Computed values

monoclinic Fe₃Ir₅ [P2/m] by DFT (LDA) → net magnetic moment μ 0.00 μ_B/atom
CuAgCdSiSe2Te2 [C2], on the lattice of CuAgZnSiSe2Te2 by DFT-HSE06 → mean nearest-neighbour distance 2.439 angstrom, average nearest-neighbor distance at the 4-coordinate Cd site 2.723 angstrom
orthorhombic W₂AlPt [Pmmm] by LAK → density of states within about 0.2 eV of the Fermi energy 0.439 states/eV per atom, mean magnitude of the group velocity on the Fermi surface 3.731 10⁵ m/s
Zn4S2SeTe [Aem2] by PET-OMAD-S (machine-learned potential) → shear sound speed (polycrystalline) 2.409 km s⁻¹, Debye temperature from elastic constants 286.1 K
triclinic C₇H₁₁NO₅ [P1̄], +2% uniaxial strain along [010] by HSE06+D3(BJ) → theoretical smallest valence-to-conduction band gap at the same k-point 3.972 eV, σ (uniaxial, tension positive) 0.213 GPa
tetragonal CrO [P4₂/mmc], -1.6% biaxial strain in the (001) plane by TASK → net magnetic moment μ 0.00 μ_B/atom
monoclinic ordered PbS₀.₅Te₀.₅ [C2/m] by PET-OMat-S (machine-learned potential) → V/N 31.0 Å³/atom
orthorhombic Ni₅Al [Pmmn] by PBEsol+DMFT → maximum dynamically screened moment of a d shell in the paramagnetic state 0.205 μ_B, largest equal-time local magnetic moment of any d shell 1.018 μ_B, quasiparticle mass renormalisation 1.830